We ran transition-state theory on HSE06-D3(BJ)//r²SCAN+rVV10 on tricarbonyl(trimethylenemethane)ruthenium adsorbed on a full inhibitor layer of benzotriazole (bound by benzotriazole + NH2* → C6H4N3* + NH3; 3.4 per nm²) on a-Si₃N₄ surface bearing 4.3 NH₂ groups and 4.3 NH groups per nm² (surface cell area 1.16 nm²) (remark: not checked against measurements; one patch of a glass that a learned potential made; the slab has a lower form; with estimated vibrations) and found that its activation energy for molecular desorption from the Arrhenius equation at 250 °C is 0.52 eV, its log10 of the rate coefficient for molecular desorption in s⁻¹ at 150 °C is 11.4 and its log10 of the rate coefficient for molecular desorption in s⁻¹ at 250 °C is 12.6.
We ran RPBE on Ni–vacancy pair on the Si sublattice in NiSi₂ (space group Fm3̄m, no. 225) (remark: the same calculation in r2SCAN missed its lab check on diffusion in compounds; which defect holds an off-stoichiometry is unsure) and found that its defect formation energy (effective), E_f^eff, for the on-stoichiometry crystal at 300 °C is 1.68 eV.
We ran r²SCAN+rVV10 on a Xe atom (no bond to the surface) of reacted XeF2 (split into Xe (with no bond to the surface) and 2 × F (on Al)) on am-Al₂O₃ with a surface OH concentration of 7.2 per nm² (surface coverage 0.90 nm⁻²) (remark: one small patch, and a learned potential made the glass; the surface is metastable, as it has a lower form; other products may be lower) and found that its height h above the top non-H atom of the adsorbate-free slab is 0.9 angstrom.
When subsurface interstitial F under the Ir(111) surface (the most weakly bound atom of an adsorbed layer of 10.3 F atoms/nm² (6 per cell), with the others left on the surface, most stable site 2.15 to 4.3 Å deep) is calculated with rev-vdW-DF2, the height of the fluorine atom over the uppermost atoms of the pristine surface is -3.43 angstrom, the d_min(F–Ir) is 1.99 angstrom, the distance d_F–F to the nearest neighbouring F of the overlayer is 5.93 angstrom and the q_Bader(F) is -0.62 e.
When gaseous CoCl2(OH) (name: dichloro(hydroxo)cobalt) is calculated with PBE0-D3(BJ)//ωB97X-D3(BJ) (remark: not checked against measurements; not a one-electron transition, so may not be a spectrum's first strong band), the negative-ion vertical detachment energy is 4.17 eV.
We ran r2SCAN on a vacancy of In in CuAu-I ordered InGaAs2 (space group P-4m2) (net spin 2 μB at charge -1 and 1 μB at charge -2) (remark: one charge would lose its carrier to a band; this method missed its lab check) and found that its (-/2-) defect level above the top of the valence band is 0.36 eV and its (-/2-) defect level below the bottom of the conduction band is -0.06 eV.
When an N atom (in C10H31N5Ta; bonded to 2 C and Ta, and to Ga of the surface) of reacted Ta(NMe2)5 (turned into C10H31N5Ta (with H from the slab, on Ga and O)) on am-InGaZnO₄ with a surface OH concentration of 6.9 per nm² (surface coverage 0.86 nm⁻²) is calculated with PBEsol ΔSCF on r²SCAN+rVV10 geometries (remark: its lab check passed, but had no case like this; one small patch, and a learned potential made the glass; the surface is metastable, as it has a lower form; other products may be lower), the N 1s XPS binding energy referred to the vacuum level of the surface before adsorption and calibrated to a single measured peak is 403.51 eV.
We ran r²SCAN+rVV10 on Mo_5 adsorbed on pristine CoSi₂(111) with an outermost Si-Co-Si trilayer (lowest in energy among the heaped or upright isomers) and found that its min. d(Mo–Mo), intracluster is 2.41 angstrom, its shortest adsorbate–Si(surface) distance is 2.43 angstrom, its overall charge state of the cluster from Bader charge analysis is 1.54 e, its net Hirshfeld spin moment of the cluster is 0.9 μB and its adhesion energy of the cluster to the support, without cluster relaxation energy (positive = attractive) is 16.75 eV.
We ran RPBE//rev-vdW-DF2 on the reaction Ti(N(CH3)2)4(g) + 1/2 [AlCl3]2(g) + 3/2 H2(g) → TiAl(s) + 2 HN(CH3)2(g) + 2 CH3NCH2(g) + 3 HCl(g) (remark: this method missed its lab check, putting depositions too far uphill) and found that its electronic reaction energy ΔEr is 5.84 eV, its Gibbs reaction energy at 200 °C, all gases at 1 bar each is 2.84 eV, its Gibbs reaction energy at 300 °C, all gases at 1 bar each is 2.25 eV and its Gibbs reaction energy at 400 °C, all gases at 1 bar each is 1.67 eV.
When a surface O atom (bonded to H and Si, and to B of the adsorbate; donating an H bond to O; level with the adsorbate-free surface's top heavy atom) beside intact adsorbed BCl3 on (0001)-oriented crystalline SiO₂ (α-quartz) with 9.7 geminal surface hydroxyls per nm² (surface coverage 0.70 nm⁻²) is calculated with HSE06 ΔSCF on r²SCAN+rVV10 geometries (remark: its lab check passed, but had no case like this), the O 1s XPS binding energy referred to the vacuum level of the surface before adsorption and calibrated to a single measured peak is 539.77 eV and the ΔBE(O 1s) vs. the substrate peak is 1.79 eV.
When a substrate-free ZrO₂ film with a thickness of 4 cation layers, cut parallel to the (100) plane of the polar Pca21 crystal (polar axis along c, 2 H₂O adsorbed on each surface per 26 Å² cell) is calculated with r²SCAN+rVV10 (remark: not checked against measurements; sensitive to the arrangement of H), the absolute vacuum-level difference between the two surfaces is 0.01 eV and the change in ionization potential relative to the bare film (from the bulk VBM, averaged over both surfaces) is -1.60 eV.
When the decomposition of surface-bound Al(CH₃)I to surface-bound AlI and CH₃ on aluminum-terminated Al₃Ta(110) is calculated with rev-vdW-DF2 (remark: this method missed its lab check; the saddle has no imaginary mode on a rigid slab; the surface itself rearranges), the activation energy from the adsorbed reactant is 0.81 eV.
When gaseous IrCl2⁺ (quintet, cation of: iridium dichloride) is calculated with B2GP-PLYP-D3(BJ)//ωB97X-D3(BJ), the Eel(S = 1) − Eel(S = 2) is 0.22 eV.
When Ge (space group Fd3̄m, no. 227) (tensile loading in the [221] direction, uniaxial stress state) is calculated with r2SCAN (remark: not checked against measurements), the critical engineering strain εc at peak tensile stress is 20 %.
We ran rev-vdW-DF2 on surface-bound Ni(CH₃NC(CH₃)NCH₂) on nickel (111) and found that its q_Bader(ads) is -0.27 e, its work-function difference between the surface with and without the adsorbate, one adsorbate per 0.85 nm² is -1.64 eV and its highest harmonic vibrational frequency of the adsorbate is 3060 cm-1.
When a Se(Si) center in c-Si (M_tot = 0 μ_B at q = +2, M_tot = 1 μ_B at q = +1) is calculated with r2SCAN (remark: such values missed their lab check), the photoluminescence linewidth at 0 K for recombination of a conduction-band electron with the defect in charge state +2 is 0.07 eV and the spectral width of the emission at T = 0 K (h⁺ capture, initial q = +1) is 0.07 eV.
When the CTB on (111) in InSb (space group F4̄3m, no. 216) (ortho-twin, one boundary per 34 Å) is calculated with TASK on r²SCAN geometries (remark: not checked against measurements; a shift away from the gap comes only from the repetition), the calculated BGN is -0.003 eV, the VBM shift relative to the perfect crystal is 0.006 eV and the E_CBM − E_CBM(perfect crystal) is 0.009 eV.
When NH₄⁺-assisted Si–O cleavage by aqueous HF₂⁻ in the Si(OH)F₂-OSi(OH)₃ model of SiO₂ (microsolvated by 3 additional H2O, c(preassociated etchant) = 1 mol/L, associative path) is calculated with ωB97M-V/SMD//B3LYP-D4 (remark: this method missed its lab check), the ΔE_elec of the reactant complex vs. separated reactants is -65.4 kJ mol⁻¹, the electronic energy change from the separated reactants to the first transition state (forming the Si-F bond) is -56.9 kJ mol⁻¹, the electronic energy of INT1 (adduct) relative to the isolated reactants is -88.3 kJ mol⁻¹, the electronic energy of the second transition state relative to the separated reactants (Si-F forms and H transfer) is -59.1 kJ/mol, the electronic energy of the second intermediate (adduct) relative to the isolated reactants is -73.9 kJ mol⁻¹ and the electronic energy change from the separated reactants to transition state 3 (hydrogen transfer) is -81.9 kJ mol⁻¹.
We ran r2SCAN on Lu3Ir3Ga8 (space group Immm) (r2SCAN structure, axes a < b < c) and found that its specific Sharvin conductance, (001) plane is 0.249 ×10¹⁵ S/m², its specific Sharvin conductance, (100) plane is 0.407 ×10¹⁵ S/m², its specific Sharvin conductance, (010) plane is 0.357 ×10¹⁵ S/m², its specific Sharvin conductance, (110) plane is 0.403 ×10¹⁵ S/m², its specific Sharvin conductance, (101) plane is 0.396 ×10¹⁵ S/m² and its specific Sharvin conductance, (011) plane is 0.341 ×10¹⁵ S/m².
We ran PBEsol ΔSCF on r²SCAN+rVV10 geometries on a surface Si atom (bonded to 4 Ni and Si, and to S of the adsorbate; level with the adsorbate-free surface's top heavy atom) beside intact adsorbed SOCl2 on bare NiSi(010), in the setting Pnma, whose b is the shortest axis (coverage 0.89 per nm²) (remark: its lab check passed, but had no case like this; the thin slab distorts; the surface is metastable, as it has a lower form; at best metastable, as a reacted form is lower) and found that its Si 2p3/2 binding energy (referenced to the Fermi level, calibrated to one measured line) is 99.81 eV and its ΔBE(Si 2p3/2) vs. the substrate peak is 0.05 eV.
When the gas-phase reaction Ni(acac)2 + HF → NiF(acac) + Hacac (acac: acetylacetonato) is calculated with ωB97M(2)//PBE0-D3(BJ) (remark: not checked against measurements; a ground state's spin is unsure), the enthalpy of reaction at 298 K is 122.2 kJ mol⁻¹.
We ran r²SCAN molecular dynamics on a recoiling C atom in SiC (space group F-43m) (bonded to 4 Si, 184-atom cell at 0 K, kicked about 3° off [-1-1-1], 3° from pointing at a bonded neighbour, on a line that passes 0.1 Å from the Si atom 1.9 Å ahead, one trajectory after a recoil of 46.9 eV) and found that its displacement of the primary knock-on atom from its lattice site at 2.46 fs is 0.65 angstrom, its displacement of the primary knock-on atom from its lattice site at 3.31 fs is 0.83 angstrom, its displacement of the primary knock-on atom from its lattice site at 4.78 fs is 0.98 angstrom, its displacement of the primary knock-on atom from its lattice site at 7.37 fs is 0.81 angstrom, its displacement of the primary knock-on atom from its lattice site at 11.27 fs is 0.39 angstrom and its displacement of the primary knock-on atom from its lattice site at 15.88 fs is 0.54 angstrom.
We ran scalar-relativistic ωB97M-V on the Ar–Re pair (neutral atoms, isolated) (lowest-energy state found, with respect to the isolated atoms) (remark: not checked against measurements; lacks spin-orbit coupling, which matters here) and found that its pair potential V(r) at r = 1.6 Å is 13.33 eV, its pair potential V(r) at r = 1.8 Å is 6.660 eV, its pair potential V(r) at r = 2 Å is 3.505 eV, its pair potential V(r) at r = 2.2 Å is 1.957 eV, its pair potential V(r) at r = 2.4 Å is 1.157 eV and its pair potential V(r) at r = 2.6 Å is 0.695 eV.
We ran HSE06 on interstitial B in CuAu-ordered GaAlAs2 (space group P-4m2) (an ordered alloy) (remark: a lower state may be missing; this method missed its lab check) and found that its (+/-) defect level above the top of the valence band is 1.29 eV and its (+/-) defect level below the bottom of the conduction band is 0.55 eV.
We ran r²SCAN+rVV10//rev-vdW-DF2 on the reaction Rh(EtCp)(chd)* + O* → Rh(EtCp)* + cyclo[CH(O)CH2CH2CHCHCH]* on Rh(111) (chd: 1,3-cyclohexadiene) (remark: this method puts whole depositions too far uphill; the slab's lower magnetic state isn't used) and found that its surface reaction energy ΔE, each adsorbate in its own cell is -1.78 eV.
When an O atom (neighbours Ga at 1.79 Å (which has 4 O), Zn at 1.88 Å (4 O), Zn at 1.97 Å (4 O); 2.54 Å from the defect) at interstitial H (charge 0; as H on metal; nearest metals Zn at 1.8 Å, Ga at 2.4 Å, Ga at 2.6 Å, Ga at 3.1 Å and Ga at 3.3 Å) in In-Ga-Zn oxide (amorphous, 1:3:2 metal atomic ratio) is calculated with HSE06 on r²SCAN geometries (remark: a learned potential made the glass; this form is never the stable one in HSE06), the s contribution to the local spin moment in the PAW sphere is 0.004 electrons and the p-projected spin density integrated over the atomic PAW sphere is 0.088 electrons.
When the reaction Ti(NH3)Cl3* → Ti(NH3)Cl2* + Cl* on N/Ti-terminated TiN(100) is calculated with harmonic transition-state theory on r²SCAN+rVV10//rev-vdW-DF2 (remark: the same calculation in rev-vdW-DF2 missed its lab check on barriers; a lower minimum than the products' lies just after the saddle), the log10 of the reverse reaction rate per site in s⁻¹ at unit coverages and 300 °C is 11.5.
When the reaction P=O + NH3 → P(NH2)-OH of one molecule with one P=O bond in borophosphosilicate glass with three B and two P to 14 Si (modelled as Si28B6P4O75) (at one 1.45 Å bond picked as typical, with the attacked P bonded to O at 1.45, O at 1.57, O at 1.57 and O at 1.60 Å, and the double bond's O to 1 P) is calculated with r²SCAN+rVV10 (remark: this method missed its lab check on reaction energies; the glass is a bond-switching model), the reaction energy ΔE referenced to the isolated molecule and the bare glass, negative if favorable is 0.66 eV.
When gaseous AuMe(PF3)⁻ (doublet, anion of: methyl(trifluorophosphine)gold) is calculated with ωB97X-D3(BJ), the Au–C separation is 2.087 angstrom, the Au–P separation is 2.321 angstrom and the C–Au–P valence angle is 180 °.
When SiH3(NMe2) adsorbed on a free monolayer of h-BN (coverage 0.74 per nm², intact) is calculated with ωB97M-V//r²SCAN+rVV10 (remark: not checked against measurements), the energy of adsorption, negative when adsorption is favorable is -0.52 eV.
We ran r²SCAN+rVV10 on a free-standing (110) film of 8 cation layers cut from tetragonal (P42/nmc) Hf0.5Zr0.5O2 (indexed on a 3.6 × 3.6 × 5.2 Å cell, Hf and Zr in alternate planes, with 2 H2O taken up on each face per 26 Å² cell) (remark: not checked against measurements; it may have no barrier to the lower form; sensitive to the arrangement of H; only metastable) and found that its absolute vacuum-level difference between the two surfaces is 0.00 eV and its change in ionization potential relative to the bare film (from the bulk VBM, averaged over both surfaces) is -1.96 eV.
We ran r²SCAN+rVV10 on a single Ti atom on unsupported pristine single-layer graphene at 4% equibiaxial tensile strain (where the adatom comes to rest) (remark: the spin state depends on the k-mesh) and found that its Hirshfeld magnetic moment of Ti is 1.97 μB and its total magnetic moment is 2 μB.